With DD-PBE0 on HSE06 geometries, we obtain for a complex of a substitutional beryllium impurity at the boron site and a vacancy on the nitrogen sublattice in hexagonal boron nitride (at the measured lattice, charge +1, spin 1/2, about Cs symmetry, nucleus: N with 3 B at 1.38 to 1.48 Å, 1.38 Å from the atom with the most spin, mean of 2 alike, the higher in isotropic coupling's size of 2 such) (remark: this charge is never the stable one; the sign means little, as η is near 1) a ¹⁴N nuclear quadrupole coupling constant of 0.55 MHz. With r2SCAN on HSE06 geometries, we obtain for a complex of a substitutional yttrium impurity at the aluminum site and the hydrogen interstitial in aluminium nitride (charge 0, spin 1/2, about Cs symmetry, nucleus: N with 4 Al at 1.88 to 1.91 Å, 2.27 Å from the atom with the most spin) (remark: this charge is never the stable one) a ¹⁴N nuclear quadrupole coupling constant of -0.09 MHz and a spin density integrated over the atom's Voronoi cell of 0.073 electrons.